{"compound": "cubic diamond (C)", "system": "He_i diffusion, path: the lowest for long-range travel, charge 0", "method": "r2SCAN meta-GGA", "remark": "this method missed its lab check", "Em(ΔV/V0 = -1.5%, hydrostatic strain) [eV]": 2.309, "Em(ΔV/V0 = +1.5%, hydrostatic strain) [eV]": 2.219, "migration energy at -2% biaxial strain in the (001) plane for the most favorable orientation [eV]": 2.364, "migration energy at +2% biaxial strain in the (001) plane for the most favorable orientation [eV]": 2.150, "activation energy for migration in the most favorable orientation, uniaxially stressed along [110] to -1% strain [eV]": 2.206, "activation energy for migration in the most favorable orientation, uniaxially stressed along [110] to +1% strain [eV]": 2.155}
{"compound": "the gas-phase dissociation IrFCl2 → IrCl2 + F", "method": "CCSD(T)//ωB97X-D3(BJ)", "remark": "not checked against measurements", "ΔE_diss(0 K) [eV]": 3.15}
{"compound": "ZnO", "system": "Zn-site Cr, charge +2, spin 1, about C3v symmetry, nucleus: Cr with 4 O at 1.78 to 1.79 Å, part of the defect and with the most spin", "method": "HSE06 hybrid DFT", "remark": "transition-metal guests' couplings missed their lab check; the orbital term is left out, and may be large", "⁵³Cr principal hyperfine coupling constant (smallest in magnitude) [MHz]": 19.9, "⁵³Cr principal hyperfine coupling constant (intermediate in magnitude) [MHz]": 24.4, "⁵³Cr A-tensor principal component of largest magnitude [MHz]": 24.4, "core contribution to the hyperfine constant A_iso(⁵³Cr) [MHz]": 52.4}
{"compound": "cubic InCu4Mg", "space_group": "No. 216", "method": "HSE06 hybrid DFT", "remark": "not checked against measurements", "G/A (ballistic) across (001) [×10¹⁵ S/m²]": 0.923, "G/A (ballistic) across (110) [×10¹⁵ S/m²]": 0.964, "G/A (ballistic) across (111) [×10¹⁵ S/m²]": 0.930, "direction-averaged specific Sharvin conductance [×10¹⁵ S/m²]": 0.945}
{"compound": "CoSi2(111) (bare, Si-Co-Si termination)", "system": "surface Co atom (bonded to 7 Si, and to O of the adsorbate; 0.5 Å below the adsorbate-free surface's top heavy atom) beside intact adsorbed OH, adsorbed at a surface density of 0.91 × 10¹⁴ per cm²", "method": "r2SCAN+rVV10", "shortest Co–Si bond length [angstrom]": 2.29, "longest Co–Si bond length [angstrom]": 2.38, "Co–O bond length to the adsorbate [angstrom]": 2.13}
{"compound": "CHC(O)CHCCHC* → CCHCCHCO* + CH* on Ru(0001)", "method": "rev-vdW-DF2", "remark": "this method missed its lab check", "forward activation barrier from the adsorbed reactant [eV]": 0.28}
{"compound": "Ge(OH)F2–OGe(OH)3 + H3O⁺(aq) (Ge–O acid hydrolysis, GeO2 cluster model)", "system": "3 additional explicit water molecules, 1 M etchant, associative mechanism", "method": "LC-ωPBE-D3(BJ)/SMD//B3LYP-D4", "remark": "this method missed its lab check; probably too high, as the hydronium must stay beside the bond", "activation free energy at 25 °C (largest rise from the reactants or any earlier minimum) [kJ/mol]": 60.3, "log10(k_Eyring/s⁻¹) per bond at 25 °C with 1 mol/L etchant": 2.2}
{"compound": "two-atom system of uncharged Ne and Zr in free space", "system": "lab energies for Ne on stationary Zr, classical scattering off the repulsive wall of the lowest electronic state found", "method": "scalar-relativistic r2SCAN", "remark": "not checked against measurements", "elastic stopping cross section at 122 eV [eV Å²]": 112, "elastic stopping cross section at 366 eV [eV Å²]": 193, "elastic stopping cross section at 1221 eV [eV Å²]": 325, "elastic stopping cross section at 3664 eV [eV Å²]": 443}
{"compound": "Pca2₁ Hf0.5Zr0.5O2 with 6.25% Sc on cation sites, compensated by vacancies on 1.56% of O sites", "system": "(111) layer, -2% biaxial strain, one quasi-random Hf15Zr15Sc2O63 structure, lowest polarization-inversion path found with no constraint on the path, 32 formula units", "method": "HSE06 on r2SCAN+rVV10 geometries", "computed Eg (at the transition state) [eV]": 5.42}
{"compound": "an extra La atom in organosilicate glass (SiCOH) with two methyl groups to three Si", "system": "mean over cells' lowest sites", "method": "r2SCAN+rVV10 on r2SCAN geometries", "remark": "not checked against measurements; the glass is a bond-switching model", "E(2+/1+) - E_VBM [eV]": 1.75, "E(1+/0) - E_VBM [eV]": 4.96}
{"compound": "solid Cu(C4H2Cl6N3)2 (C4H2Cl6N3 has SMILES N=C(N=C([NH-])C(Cl)(Cl)Cl)C(Cl)(Cl)Cl)", "system": "molecular crystal, space group P-1, 1 formula unit per primitive cell", "method": "rev-vdW-DF2", "remark": "this method missed its lab check on differences between like compounds", "ΔZPE of sublimation [kJ/mol]": -2.0}
{"compound": "O at the coincidence interface of Cu(111) with O-terminated α-Al2O3(0001)", "system": "most stable interstitial site, 0.72 nm² per solute atom, 13:4 coincidence of surface unit cells, 13.9° in-plane rotation, strain in Al2O3 of -4.2% and -4.2%", "method": "r2SCAN meta-GGA", "remark": "not checked against measurements; an idealized interface, with no sites tried inside the Al2O3; the host has moments that may be an artifact", "energy change on moving the solute from an interstitial site in bulk Cu to the segregation site [eV]": -1.32}
{"compound": "Mo(110)-(2×1)-O (θ = 1/2, 3-fold hollow sites)", "system": "surface Mo atom (bonded to O and 10 Mo, and to O of the adsorbate; 1.1 Å below the adsorbate-free surface's top heavy atom) beside intact adsorbed HCOOH, adsorbed at a surface density of 0.89 × 10¹⁴ per cm²", "method": "r2SCAN ΔSCF on r2SCAN+rVV10 geometries", "remark": "at best metastable, as a reacted form is lower", "Mo 3d5/2 BE (vs. EF, one-point calibration to experiment) [eV]": 228.18, "Mo 3d5/2 relative binding energy (substrate line set to zero) [eV]": 0.28, "ΔBE_initial(Mo 3d5/2) vs. substrate peak [eV]": 0.42, "core-hole screening contribution to the Mo 3d5/2 BE shift relative to the substrate signal [eV]": -0.14}
{"compound": "GaN", "system": "B–vacancy defect pair (B_Ga–V_Ga), charge 0, spin 3/2, about C1 symmetry, nucleus: B with 4 N at 1.60 to 1.66 Å, part of the defect, 1.6 Å from the atom with the most spin", "method": "HSE06 hybrid DFT", "¹¹B nuclear quadrupole coupling eQV_zz/h [MHz]": -0.21, "asymmetry parameter of the electric-field-gradient (EFG) tensor": 0.43, "Voronoi atomic spin population ρ [electrons]": -0.012, "local s-channel spin population (PAW-sphere projection) [electrons]": -0.005, "p contribution to the site's PAW-sphere spin magnetisation [electrons]": -0.015}
{"compound": "orthorhombic TiSi2", "space_group": "No. 63", "system": "H at a vacancy trap on the Si sublattice, lowest-energy Si site", "method": "r2SCAN meta-GGA", "remark": "not checked against measurements", "log₁₀(N_vac/N_host) for a trapped H fraction of 0.5 at T = 100 °C": -14.9, "log₁₀(N_vac/N_host) for a trapped H fraction of 0.5 at T = 400 °C": -8.5, "log₁₀(N_vac/N_host) for a trapped H fraction of 0.5 at T = 800 °C": -5.5}
{"compound": "otherwise H-terminated Si(001)-(2×1)", "system": "reaction Si2H5* + H* → SiH2* + SiH4(g) (elimination from an adsorbed fragment; the group's SiH3 leaves with the other site's H) at neighbouring atoms of two dimers in one row (Ge-Si2H5 and Ge-H), cell cross-section 2.36 nm² parallel to the surface", "method": "r2SCAN+rVV10", "zero-point correction to the activation barrier [eV]": -0.08, "ZPE correction to the reaction energy, with separated products as the final state [eV]": -0.04}